Computed values

r²SCAN run on L12 TaRh3 in Pm-3m, -3.6% uniaxial strain along [110], other dimensions held finished: mean nearest-neighbor separation = 2.634 angstrom, shortest Rh–neighbor distance in the first coordination shell = 2.634 angstrom, longest Rh bond length in the first coordination shell = 2.732 angstrom
PBEsol run on HfTa5N6 in P-6m2, on the lattice of HfZr5N6 finished: density of states within about 0.4 eV of the Fermi energy = 0.315 states/eV per atom
PBEsol run on Cs2BaMnBr6 in P-3m1 (remark: without LO-TO splitting) finished: highest optical phonon frequency at Γ = 179 cm^-1
optPBE-vdW run on carbon subsulfide in Cmce, at 0.5 GPa (remark: without LO-TO splitting) finished: highest optical phonon frequency at Γ = 2138 cm^-1
LDA run on Ca2MgS3 in P-3m1 finished: mean atomic volume = 20 Å³ per atom
SG4 run on YScAu4 in C2/m finished: E_f = -0.8 eV/atom
MACE-MPA-0 (machine-learned potential) run on Rb2Zn2OSe2 in C2/m finished: B_0 = 26 GPa
HSE12s run on YScCS in R3m finished: computed min. direct gap = 1.012 eV